DFT results

1. ZrSnO4 (space group P2/c), (11-1) surface: r2SCAN meta-GGA surface formation energy 1.4 J/m²
2. tetragonal Al8Cu4Tm (space group I4/mmm): r2SCAN meta-GGA atomic volume 15 Å³/atom
3. monoclinic Ag2HgS2SnTe2 (space group C2): HSE06 hybrid DFT calculated energy band gap 0.8 eV
4. monoclinic Ag2GaInSe2Te2 (space group C2): r2SCAN+rVV10 Eb (hydrogenic donor) 7.7 meV, donor Bohr radius 80.1 Å, static permittivity εs in the screened Coulomb potential of a point charge 11.7
5. Ti3MoRe2 (space group Cmmm), interstitial O: r2SCAN meta-GGA O binding energy (one added atom) 3.92 eV, effective volume of one added oxygen atom 6.2 Å^3, change in total cell magnetisation on addition of one oxygen atom 0.00 μB
6. rhombohedral Ca2Hf7O16 (space group R-3), neutral oxygen vacancy defect: r2SCAN meta-GGA vacancy-induced change in total magnetic moment 0.00 μB
7. PaCu2Ga2 (space group P4/nmm): r2SCAN meta-GGA calculated density 9.96 g/cm^3, E_compound − E_competing phases -14 meV/atom, E_coh 4.28 eV/atom, density of states at the Fermi level 0.56 per eV per atom
8. orthorhombic STlZr3 (space group Cmcm): r2SCAN+rVV10 calculated density 8.05 g/cm^3, E_compound − E_competing phases 14 meV/atom, E_coh 5.57 eV/atom, density of states at the Fermi level 0.65 per eV per atom
9. tetragonal O6Sc2Sr3 (space group I4/mmm): G₀W₀@r2SCAN (with r2SCAN's spin-orbit coupling added) smallest direct bandgap in single-shot GW (G₀W₀) with spin–orbit effects 4.67 eV, lowest direct bandgap relative to the fundamental bandgap (one-shot GW with spin-orbit interaction) 0.00 eV
10. Ge2SiAs3 (space group C2/m): optB86b-vdW interlayer sliding barrier 3.58 meV/Å^2, energy barrier for interlayer sliding at the more resistant gap if two exist 3.58 meV/Å^2
11. triclinic Al24B7N32W (space group P1): r2SCAN meta-GGA atomic volume 10 Å³/atom
12. Dy2InGe2 (space group P4/mbm), (221) surface: r2SCAN meta-GGA surface formation energy 1.0 J/m²
13. (110)-oriented cubic Ga24In7N32Zr surface (space group P-43m): r2SCAN meta-GGA surface formation energy 1.7 J/m²
14. hexagonal GeN2Sc3 (space group P6_3/mmc), interstitial aluminum atom: r2SCAN meta-GGA single-Al insertion potential -0.52 V, effective volume of one added aluminum atom 15.1 Å^3, change in total cell magnetisation on addition of one aluminum atom 0.00 μB
15. trigonal Ba3O9Sc2W (space group P-3m1), neutral oxygen vacancy defect, O-rich: r2SCAN meta-GGA E_form 6.2 eV
16. hexagonal O2SSc2 (space group P6_3/mmc): r2SCAN+rVV10 Eb (hydrogenic donor) 53.6 meV, donor Bohr radius 8.2 Å, static permittivity εs in the screened Coulomb potential of a point charge 16.1